Calculated properties

Au2ZnSnSeTe3 [Cm] / r²SCAN / volume: 30.1 Å^3/atom
CuAl7 [Fmmm] / HSE / density of states within about 0.2 eV of the Fermi energy: 0.298 states/eV per atom
GaAl4Sb3As2 [R3m] / r²SCAN (remark: doubtful: the gap is so narrow that the bands may be inverted) / hole effective mass (harmonic mean over directions): 0.190 m₀
YPtGe [P63mc] / MACE-MPA-0 (machine-learned potential) / formation energy per atom: -1.11 eV atom⁻¹
Pb5SnTe6 [C2/m], under biaxial strain of +0.75% in the (100) plane / r2SCAN+rVV10 / calculated VBM–CBM gap: 0.68 eV
ScTa2Al4 [I4/mmm] / SevenNet-0 (machine-learned potential) / C44: 19.70 GPa / ν (Hill average): 0.399 / longitudinal acoustic velocity (polycrystalline average): 4.770 km s⁻¹ / transverse acoustic velocity vT in polycrystalline form: 1.955 km s⁻¹ / Debye temperature ΘD from the average sound velocity: 250.7 K
aluminum orthoniobate [Cmmm] / SCAN+rVV10 / formation energy per atom: -3.16 eV atom⁻¹
Ca2PtPd [Fm-3m] / GGA-PBEsol / formation energy per atom: -0.72 eV atom⁻¹
SrPbCl4 [P4/mmm] / rSCAN / average electron effective mass: 0.44 m₀
Y3ScO6 [R-3] / r²SCAN / lattice parameter a: 9.444 Å / cell length c: 10.96 Å / density ρ: 4.800 g cm⁻³ / average nearest-neighbor distance: 2.151 Å / shortest Sc–neighbor distance in the first coordination shell: 2.102 Å / maximum distance from Sc to its first-shell neighbors: 2.140 Å
hexagonal Mn3Sn [P63/mmc] / r²SCAN / formation energy per atom: -0.04 eV atom⁻¹
TiNi6In [P4/mmm] / DFT-LDA / volume: 11.5 Å^3/atom